Computed values

We ran a photodiode's simulation (drift-diffusion from r2SCAN and HSE06, with an input set by hand) on Al1 N1 [No. 55] (wavelength: 193, thickness: 2000, diameter: 80, bias: 5, gap: HSE06, bands: semilocal, shift: 0.49) (remark: with an input set by hand) and found that its quantum efficiency at a wavelength of 193 nm is 100 %.
When Y3IrO6 [R-3] is calculated with a photodiode's simulation (drift-diffusion, with HSE06's gap and AMSET on r2SCAN's bands), the quantum efficiency at a wavelength of 193 nm is 100 %.